Computed values

Calculations on KLiCoF4 (space group P63) with r2SCAN yield a highest spin magnetic moment among all atomic sites of 2.700 μB. Calculations on AgFeO2 (space group Cmcm) with B3LYP yield a highest spin magnetic moment among all atomic sites of 3.974 μB. With PBE, we obtain for 4H-MnSrO3 ((0001) plane strained biaxially by -4.5%) (remark: not the ground state) a highest spin magnetic moment among all atomic sites of 2.640 μB, an energy relative to the unstrained structure of 46.10 meV/atom and an average in-plane normal stress (+ tensile, − compressive) of -14.40 GPa. Measurements on unstrained MnSrO3 (cubic, Pm-3m) find an ordered moment of 2.6 μB (for Mn, 77 K). Calculations on TiMo2ReS8 (space group P3m1) with LDA (remark: doubtful: the smearing may have much effect on the result) yield a highest spin magnetic moment among all atomic sites of 0.000 μB. Calculations on HfVO4 (space group P21212) with LAK yield a highest spin magnetic moment among all atomic sites of 1.068 μB. With PBEsol, we obtain for VBr2 (space group P-3m1, trigonal) (remark: not the ground state) a highest spin magnetic moment among all atomic sites of 2.509 μB. Calculations on perovskite NiKF3 with PBEsol yield a highest spin magnetic moment among all atomic sites of 1.556 μB. Experimentally, NiKF3 (Pm-3m) has an ordered moment of 2.2 μB (cubic, for Ni, 4.2 K). Calculations on Co7MgO8 (space group P3m1, trigonal) (uniaxial strain ∥ [0001]: +1.5%, transverse dimensions constant) with PBEsol+U (remark: not the ground state) yield a highest spin magnetic moment among all atomic sites of 2.748 μB.